Calculated properties

DFT-r2SCAN predicts that scandium at the hafnium position adjacent to tungsten at the hafnium position in ordered Hf$_{0.5}$Zr$_{0.5}$O$_2$ (Pc, no. 7) (polar orthorhombic phase, Hf and Zr in alternate (001) planes, charge +1, atom: O with 1 W at 1.81 Å, 1 Zr at 2.36 Å and 1 Sc at 2.38 Å, 1.8 Å from the defect) has a Bader charge of O (ground state) of -1.11 e and a change in the Bader charge of O (from the perfect crystal) of 0.21 e.

DFT-r2SCAN gives a silicon-on-hafnium antisite defect adjacent to interstitial hydrogen in hafnon (hafnium(IV) silicate) (defect charge of +1) a Bader charge of O (one atom 2.4 Å from the defect's centre) of -1.58 e, a Bader charge of O (one atom 2.6 Å from the defect's centre) of -1.47 e, a Bader charge of O (one atom 2.9 Å from the defect's centre) of -1.59 e, a Bader charge of Si (one atom 2.9 Å from the defect's centre) of 3.19 e, a Bader charge of Si (mean over 2 atoms 3.3 Å from the defect's centre) of 3.19 e and a Bader charge of Hf (one atom 3.3 Å from the defect's centre) of 2.73 e.

r2SCAN on r2SCAN+rVV10 geometries gives a surface O atom (bonded to Si, and to W of the adsorbate; 0.1 Å above the adsorbate-free surface's top heavy atom) beside the adsorbed product of the step O-H* + WF6 → O-WF5* + HF on 4H-SiC(0001) surface whose top silicon atoms each carry one chemisorbed OH (surface concentration Γ = 1.02 nm⁻²) (remark: an idealized termination; the product may have lower forms) a Bader charge of O (ground state) of -1.27 e and a Bader charge of O (with the core hole, counting its charge) of -0.80 e.

r2SCAN on r2SCAN+rVV10 geometries predicts that an O atom (bonded to C, and to Zr of the surface) of intact adsorbed CoCp(CO)2 on hydroxylated ($\bar{1}$11) surface of monoclinic ZrO$_2$ with 4.5 bridging OH groups per nm² (surface concentration Γ = 0.75 nm⁻²) has a Bader charge of O (ground state) of -1.20 e.

r2SCAN on r2SCAN+rVV10 geometries predicts that a surface O atom (bonded to 2 Hf, and to O of the adsorbate; level with the adsorbate-free surface's top heavy atom) beside adsorbed atomic O on fluorinated m-HfO$_2$(001) with 7.6 bridging F/nm² (surface concentration Γ = 0.95 nm⁻²) (remark: one of several forms of this termination; the surface is metastable, as it has a lower form; less sure, as electrons probably drifted into a level that the hole pulls down) has a Bader charge of O (with the core hole, counting its charge) of -0.35 e.

r2SCAN on r2SCAN+rVV10 geometries predicts that a surface O atom (bonded to H and 2 La, and to Zr of the adsorbate; level with the adsorbate-free surface's top heavy atom) beside the adsorbed product of the step O-H* + O-Zr(NMe2)3* → (O)2Zr(NMe2)2* + HNMe2 (earlier: Zr(NMe2)4 binds at O-H and loses NMe2 as HNMe2) on (0001)-oriented hexagonal La$_2$O$_3$ with a hydroxylated surface carrying 10.0 OH sites per nm² (surface concentration Γ = 0.83 nm⁻²) (remark: one of several forms of this termination; the surface is metastable, as it has a lower form; the product may have lower forms; a little less sure, as it converged slowly) has a Bader charge of O (with the core hole, counting its charge) of -0.84 e.

r2SCAN on r2SCAN+rVV10 geometries predicts that an O atom (in C5H7O2; bonded to C, and to Y of the surface) of reacted acetylacetone (enol) (split into C5H7O2 (on Y) and H (on O)) on bixbyite Y$_2$O$_3$(111) fluorinated to 3.1 bridge-bonded F atoms nm⁻² (surface concentration Γ = 0.52 nm⁻²) (remark: other products may be lower) has a Bader charge of O (ground state) of -1.27 e, a Bader charge of O (with the core hole, counting its charge) of -0.75 e and an adsorbate's gain of Bader electrons with the core hole (which overstates the charge transfer) of 0.15.

r2SCAN on r2SCAN+rVV10 geometries predicts that an O atom (bonded to C and Al) of intact adsorbed Al(OEt)3 on α-cristobalite SiO$_2$(101) slab with single (Q3) silanols at a coverage of 4.9 nm⁻² (surface concentration Γ = 0.61 nm⁻²) has a Bader charge of O (ground state) of -1.41 e, a Bader charge of O (with the core hole, counting its charge) of -0.77 e and an adsorbate's gain of Bader electrons with the core hole (which overstates the charge transfer) of 0.07.

DFT-r2SCAN gives aluminum at the gallium position adjacent to interstitial lithium in beta-gallium sesquioxide (Ga site (6 × O, 1.94–2.07 Å), q = +1) a Bader charge of O (one atom 1.0 Å from the defect's centre) of -1.43 e, a Bader charge of O (one atom 2.0 Å from the defect's centre) of -1.39 e, a Bader charge of O (one atom 2.3 Å from the defect's centre) of -1.40 e, a Bader charge of O (one atom 2.5 Å from the defect's centre) of -1.34 e, a Bader charge of Ga (one atom 2.5 Å from the defect's centre) of 1.88 e and a Bader charge of Ga (one atom 2.6 Å from the defect's centre) of 1.89 e.

r2SCAN on r2SCAN+rVV10 geometries gives an O atom (bonded to N, and to Si of the surface) of intact adsorbed N2O on clean β-Si$_3$N$_4$(0001) surface (surface concentration Γ = 0.67 nm⁻²) (remark: the surface is metastable, as it has a lower form; less sure, as electrons probably drifted into a level that the hole pulls down) a Bader charge of O (with the core hole, counting its charge) of -0.54 e and an adsorbate's gain of Bader electrons with the core hole (which overstates the charge transfer) of 0.43.

r2SCAN on r2SCAN+rVV10 geometries gives a surface O atom (bonded to 3 Zn, and to Zr of the adsorbate; 1.7 Å below the adsorbate-free surface's top heavy atom) beside reacted ZrCl4 (split into Cl3F2Zr (with F2 from the slab, on O and Zn) and Cl (on Zn)) on fluorinated wurtzite ZnO(10-10), with 11.9 F per nm² (coverage 0.75 per nm²) (remark: the surface is metastable, as it has a lower form; other products may be lower) a Bader charge of O (ground state) of -1.28 e and a Bader charge of O (with the core hole, counting its charge) of -0.81 e.

DFT-r2SCAN gives F on O's site next to La on Al's site in alpha-Al2O3 (R-3c) (charge -1) a Bader charge of O (one atom 2.8 Å from the defect's centre) of -1.59 e, a Bader charge of O (one atom 2.9 Å from the defect's centre) of -1.66 e, a Bader charge of Al (one atom 2.9 Å from the defect's centre) of 2.52 e, a Bader charge of O (one atom 3.0 Å from the defect's centre) of -1.69 e, a Bader charge of O (one atom 3.1 Å from the defect's centre) of -1.67 e and a Bader charge of O (one atom 3.2 Å from the defect's centre) of -1.59 e.

r2SCAN on r2SCAN+rVV10 geometries predicts that a surface O atom (bonded to 3 In, and to Ti of the adsorbate; 0.5 Å below the adsorbate-free surface's top heavy atom; O-In 2.13 to 2.22 Å, O-adsorbate Ti 2.46 Å) beside reacted TiCl4 (split into Cl3Ti (on In and O) and Cl (on In)) on bare (111) surface of cubic bixbyite In$_2$O$_3$ (surface concentration Γ = 0.56 nm⁻²) (remark: other products may be lower) has a Bader charge of O (ground state) of -1.27 e and a Bader charge of O (with the core hole, counting its charge) of -0.82 e.

r2SCAN on r2SCAN+rVV10 geometries predicts that an O atom (bonded to H and O, and to Ga of the surface) of intact adsorbed H2O2 on pristine GaN (10$\bar{1}$0) facet (surface concentration Γ = 1.01 nm⁻²) (remark: at best metastable, as a reacted form is lower) has a Bader charge of O (ground state) of -0.74 e.

r2SCAN on r2SCAN+rVV10 geometries gives a surface O atom (bonded to Ti, and to Ti of the adsorbate; 0.3 Å above the adsorbate-free surface's top heavy atom) beside the adsorbed product of the step O-Ti(OtBu)3* + H2O → O-Ti(OH)(OtBu)2* + tBuOH (earlier: Ti(OtBu)4 binds at O-H and loses OtBu as tBuOH) on hydroxylated anatase TiO2(001), with 4.7 terminal OH per nm² (coverage 0.78 per nm²) (remark: the real surface's full reconstruction is left out; the product may have lower forms) a Bader charge of O (ground state) of -1.06 e and a Bader charge of O (with the core hole, counting its charge) of -0.69 e.

DFT-r2SCAN predicts that magnesium at the scandium position adjacent to zirconium at the scandium position in cubic scandium sesquioxide (defect charge 0, sites: Sc (6 × O at 2.12 Å) and Sc (6 × O at 2.08–2.16 Å)) has a Bader charge of O (mean over 2 atoms 1.4 Å from the defect's centre) of -1.40 e, a Bader charge of O (one atom 2.5 Å from the defect's centre) of -1.41 e, a Bader charge of O (mean over 3 atoms 2.8 Å from the defect's centre) of -1.39 e, a Bader charge of Sc (one atom 2.8 Å from the defect's centre) of 2.07 e, a Bader charge of O (one atom 3.1 Å from the defect's centre) of -1.38 e and a Bader charge of O (mean over 2 atoms 3.5 Å from the defect's centre) of -1.41 e.

r2SCAN on r2SCAN+rVV10 geometries predicts that a surface O atom (bonded to 5 Mg, and to Si of the adsorbate; 0.2 Å above the adsorbate-free surface's top heavy atom) beside intact adsorbed SiH2(NHtBu)2 on pristine MgO (100) facet (surface concentration Γ = 0.71 nm⁻²) has a Bader charge of O (ground state) of -1.69 e and a Bader charge of O (with the core hole, counting its charge) of -0.98 e.

DFT-r2SCAN predicts that an O atom (bonded to 1 Si at 1.64 Å and 2 W at 2.05 to 2.24 Å; 2.1 Å from the defect's centre; 1.3 Å outside the electrode's outer plane) at a W vacancy (in the electrode's outer plane) in a stack of amorphous SiO$_2$ film with W(110) top and bottom electrodes and 1.8 × 10¹⁴ cm⁻² of extra oxygen (remark: one small model of the interface; the stack has a lower, rebuilt form) has a Bader charge of O (ground state) of -1.49 e.